First-principles data

| compound | symmetry | case | method | remark | electron effective mass m* [mₑ] |
|---|---|---|---|---|---|
| Rb2Au2I5Cl | No. 8 | - | DFT-PBEsol | - | 0.14 |
| Cs3RbAs4O8 | No. 6 | - | PBE+D3(BJ) | doubtful: the k-points may have missed a band edge, or a crossing of bands | 1.06 |
| CdI2-type PtO2 | - | nanosheet, 1 layer thick | GLLB-SC | - | 2.06 |
| As2SSeBr2 | No. 11 | - | DFT (LDA) | - | 0.31 |
| BaYbPBr | No. 160 | - | DFT-PBE | - | 0.48 |
| YGaAl2O6 | No. 146 | - | revPBE | - | 0.38 |
| HfZrO4 | P21/c | - | DFT-PBEsol | doubtful | 0.77 |
| 2H-WTe2 | - | nanosheet, 1 layer thick | revPBE | - | 0.32 |
| Ba4TeS3 | Pm-3m | - | GLLB-SC | - | 0.43 |
| In3Se2S | No. 8 | nanosheet, 2 ML | PBEsol+D3 | - | 0.17 |
| ZrSnS4 | P2/m | sheet, 2 layers | PBE+D3(BJ) | doubtful: the gap is so narrow that the bands may be inverted | 0.37 |
| 1T-HfSe2 | P-3m1 | sheet, 4 layers | PBE+D3(BJ) | - | 0.33 |
| InGaSe2 | No. 8 | nanosheet, 1 layer thick | PBE+D3(BJ) | - | 0.16 |
| Na4SiGeO6 | No. 8 | - | AM05 | - | 0.47 |
| BN | P-6m2 | sheet, 1 layer | DFT (LDA) | - | 0.93 |
| Ga4Al3InO12 | R3 | - | DFT (LDA) | - | 0.27 |
| Sr3CdF8 | No. 221 | - | DFT-PBEsol | - | 0.55 |
| Hf4ZrSe10 | No. 12 | - | rev-vdW-DF2 | doubtful: the gap is so narrow that the bands may be inverted | 0.43 |
| tetragonal CuI | - | nanosheet, 1 layer thick | DFT (LDA) | - | 0.33 |
| YCl3 | C2/m | sheet, 1 layer | r²SCAN+D3(BJ) | - | 1.69 |
| Al4ZrTiO10 | No. 38 | - | AM05+U | - | 3.91 |
| ZnSn3O4 | No. 107 | nanosheet, 2 ML | r²SCAN+D3(BJ) | - | 0.79 |
| Sb2SSeTe | No. 160 | nanosheet, 2 ML | PBE+D3(BJ) | - | 0.12 |
| Cs3BiSbBr9 | No. 156 | - | DFT-PBEsol | - | 0.36 |